{"compound": "Be1 Cu2 Sn1 Te4", "space_group": "I-4", "method": "DFT-r2SCAN", "Frohlich binding (hole) [meV]": 3, "Frohlich binding (electron) [meV]": 2}